DFT-HSE06 gives tetragonal CuScOS (#129) a calculated band gap of 2.7 eV.